| formula | space group | case | functional | density of states within about 0.4 eV of the Fermi level [states/eV per atom] |
|---|---|---|---|---|
| δ-Pd2Al3 | P-3m1 | Si substituting for Pd, 1 in 18 | HISS | 0.167 |